W2Re2SSe7 (space group Pm) by r2SCAN+rVV10 → density of states within about 0.4 eV of the Fermi energy 0.364 states/eV per atom
LuMnHg2 (space group P4/mmm), +2% biaxial strain in the (100) plane by PBEsol → density of states within about 0.4 eV of the Fermi energy 0.691 states/eV per atom, maximum local spin moment 3.792 μ_B, strain energy 4.645 meV atom⁻¹, mean in-plane normal stress in the tension-positive convention 1.634 GPa
hexagonal ordered CuS0.5Se0.5 (space group P-6m2) by r²SCAN → density of states within about 0.4 eV of the Fermi energy 0.313 states/eV per atom
TaNb5N6 (space group P-6m2) by PW91 → density of states within about 0.4 eV of the Fermi energy 0.208 states/eV per atom